Computed values

crystal	space group	method	result
Cd2Si2Bi3Sb	C2	HSE06	cell volume per atom 32.6 Å^3/atom
Sr6AsN	C2/m	HSE06	density of states N(E) averaged over approximately EF ± 0.2 eV 0.650 states/eV per atom